Computed values

[r2SCAN+rVV10] (100)-oriented Si₀.₅Ge₀.₅ with a bare surface (tilted dimers, p(2×2) superstructure), surface Si atom (bonded to 3 Ge, and to O of the adsorbate; 1.6 Å below the adsorbate-free surface's top heavy atom) beside reacted N2O (split into N2 (with no bond to the surface) and O (on Si)), coverage 0.82 × 10¹⁴ cm⁻² (remark: one random arrangement of the alloy; other products may be lower): minimum bond distance r_min(Si–Ge) = 2.40 Å, longest Si–Ge bond length = 2.42 Å, bond length between surface Si and adsorbate O = 1.68 Å